Calculated properties

triclinic ZnCrP₂O₇ (space group P1̄) / r2SCAN+U / hole mass (at 5° from [01−1]) 18 m_e / hole mass (at 11° from a) 38 m_e